{"formula": "rhombohedral LaGaO3", "sg": "R-3c", "case": "neutral La_Ga center, 30-atom host supercell, chemical potentials taken from the elemental phases", "xc": "PET-OMat-S (machine-learned potential)", "E_form [eV]": -0.73}
{"formula": "tetragonal Y2VPO8", "sg": "I-4m2", "case": "Sb_P center, 1 of 4 replaced", "xc": "TM", "calculated largest gap near EF [eV]": 3.350, "calculated HOMO-LUMO energy gap ΔEHL [eV]": 3.350}
{"formula": "Na3LuCl6", "sg": "R-3", "case": "neutral Lu-on-Na antisite (site 1 of 2), 30-atom cell", "xc": "vdW-DF-C09", "total magnetic moment per cell [μ_B]": 2, "maximum local spin moment [μ_B]": 0.714}
{"formula": "tetragonal Mg3YPd4", "sg": "P4/mmm", "xc": "SCAN", "density of states within about 0.4 eV of the Fermi energy [states/eV per atom]": 0.370}
{"formula": "ZrTiTa2Ge2", "sg": "Cmcm", "xc": "r2SCAN meta-GGA", "D_calc [g/cm³]": 9.989, "⟨dNN⟩ [Å]": 2.722, "cell length a [Å]": 5.426, "b-axis length [Å]": 14.59, "c lattice constant [Å]": 5.428, "mean separation ⟨d⟩ between titanium and its 5 closest neighbors [Å]": 2.754}
{"formula": "orthorhombic ordered Mg0.5Zn1.5LaGa2", "sg": "C222", "case": "Si_Ga center (site 2 of 3), 1 of 12 replaced", "xc": "PET-MAD-S 1.6 (machine-learned potential)", "ΔE_sub [eV]": 0.31}
{"formula": "hexagonal BaPd2Cu3", "sg": "P6/mmm", "case": "Au_Pd center, 1 of 12 replaced", "xc": "optB88-vdW", "density of states within about 0.4 eV of the Fermi energy [states/eV per atom]": 0.305}
{"formula": "tetragonal MgHfNi2Bi2(110) surface", "sg": "I-42d", "case": "4.4 Å slab", "xc": "GGA-PBEsol", "surface energy [J m⁻²]": 1.17}
{"formula": "tetragonal ordered W0.125Mo0.875", "sg": "P4/mmm", "case": "neutral Vac_W center, supercell of 32 atoms", "xc": "r2SCAN meta-GGA", "mean outward relaxation of the nearest neighbours around the defect [Å]": -0.014, "maximum host-atom displacement [Å]": 0.029}
{"formula": "La2AgCu", "case": "(110) film, about 8 Å thick, with Au for the outermost Ag", "xc": "GGA-PBEsol", "remark": "doubtful", "density of states within about 0.2 eV of the Fermi energy [states/eV per atom]": 1.099}
{"formula": "monoclinic ZnV2O6", "sg": "C2", "case": "Mg_Zn center, 1 of 4 replaced", "xc": "HSE06 hybrid DFT", "remark": "doubtful: it includes the strain energy of another functional's geometry", "ΔE_sub [eV]": -2.79}
{"formula": "trigonal Ba3Sn2BiO9", "sg": "P-3m1", "case": "neutral Vac_Ba center (site 2 of 2), supercell of 30 atoms", "xc": "r2SCAN meta-GGA", "remark": "doubtful: the average over energy may be far from the value at the Fermi level itself, and can even change the other way", "density of states within about 0.4 eV of the Fermi energy [states/eV per atom]": 0.257}
{"formula": "orthorhombic Pb3SnS4", "sg": "Amm2", "case": "neutral Sn_S center (next to 5 Pb), supercell of 24 atoms", "xc": "rev-vdW-DF2", "remark": "doubtful: the moment doesn't fit the electron count, so bands are partly filled on this k-mesh", "total magnetic moment per cell [μ_B]": 1.626, "maximum local spin moment [μ_B]": 0.307}
{"formula": "W2V2S5Te3", "sg": "P3m1", "case": "Sb substituting for W (next to 6 Te), 1 in 6", "xc": "rev-vdW-DF2", "density of states within about 0.4 eV of the Fermi energy [states/eV per atom]": 0.513, "spin polarisation in the vicinity of the Fermi level [%]": -15.09, "total magnetic moment per cell [μ_B]": 4.327, "maximum local spin moment [μ_B]": 0.745}
{"formula": "triclinic SnBGe10", "sg": "P1", "case": "distant pair", "xc": "r2SCAN+rVV10", "remark": "doubtful: it includes the strain energy of another functional's geometry", "pair interaction energy (negative = attractive) [eV]": 0.112}
{"formula": "tetragonal AgAl7", "sg": "P4/mmm", "case": "neutral Al_i center, supercell of 32 atoms", "xc": "r2SCAN-L", "density of states within about 0.4 eV of the Fermi energy [states/eV per atom]": 0.358}
{"formula": "hexagonal K3Bi", "sg": "P63/mmc", "case": "Sn_Bi center, 1 of 6 replaced", "xc": "r2SCAN meta-GGA", "remark": "doubtful", "maximum local spin moment [μ_B]": 0.516}
{"formula": "orthorhombic CaIrIn2(001) surface", "sg": "Cmcm", "case": "8.0 Å slab", "xc": "r2SCAN meta-GGA", "surface energy [J m⁻²]": 1.02}
{"formula": "tetragonal Ni3Cu4", "sg": "I4/mmm", "case": "neutral H_i center, 35-atom supercell, Cu-rich conditions", "xc": "BEEF-vdW", "remark": "doubtful: it includes the strain energy of another functional's geometry", "E_form [eV]": 0.30}
{"formula": "trigonal MgZn2N2(10-11) surface", "sg": "P-3m1", "case": "5.1 Å slab", "xc": "PBEsol+D3", "ionisation energy [eV]": 3.59}
{"formula": "trigonal ordered Zr0.75Ti0.25Sb0.5As0.5", "sg": "P3m1", "case": "neutral Ti_Sb center (next to 3 Ti and 3 Zr), supercell of 32 atoms", "xc": "optB88-vdW", "density of states within about 0.4 eV of the Fermi energy [states/eV per atom]": 0.637}
{"formula": "monoclinic ordered K0.5Na0.5RuO3(001) surface", "sg": "C2/c", "case": "13.7 Å slab", "xc": "DFT-LDA", "remark": "not the ground state", "magnetization M [Bohr magnetons per atom]": 0.10}
{"formula": "rhombohedral ScPd3Au3", "sg": "R-3", "xc": "GGA-PBEsol", "elastic modulus C33 [GPa]": 253.4, "elastic modulus C44 [GPa]": 37.35, "Poisson's ratio (Voigt–Reuss–Hill average)": 0.373, "longitudinal sound velocity vl (polycrystalline) [km s⁻¹]": 4.051, "S-wave velocity of the polycrystalline material [km s⁻¹]": 1.825, "θD from elastic constants [K]": 242.5}
{"formula": "monoclinic Au3Sn2Bi", "sg": "P21/m", "xc": "WC", "calculated energy band gap [eV]": 0.00}